DFT results

## an O vacancy with added 2 H near the interface of amorphous Al2O3 on amorphous SiO2, 0.5 Å into the amorphous SiO2 from interface 1
r2SCAN results
remark: one site in one model; includes a wider rearrangement of the stack; the same calculation in HSE06 missed its lab check
transition level above valence band of amorphous Al2O3 (+2/0): 1.93 eV